Calculated properties

| compound | case | functional | remark | s-channel spin population in the atom's projector augmented-wave sphere [electrons] | p component of the local spin magnetization in the PAW sphere [electrons] | local d spin magnetization in the PAW sphere [electrons] |
|---|---|---|---|---|---|---|
| InGaZnO₄ in the amorphous state | In atom (neighbours O at 2.15, 2.21, 2.22 and 2.25 Å; H at 2.09 Å; nearest metal Zn at 2.97 Å; 1.85 Å from the defect) with the most spin in its sphere at an O vacancy holding one H (charge 0; as H on metal; the missing O was bonded to 1 In, 1 Ga and 1 Zn; nearest metals In at 1.9 Å, Zn at 2.0 Å, Ga at 2.3 Å, In at 2.8 Å and In at 3.5 Å) | HSE06 on r²SCAN geometries | a learned potential made the glass; it may ionize in a larger cell; this form is never the stable one in HSE06 | 0.128 | 0.051 | 0.007 |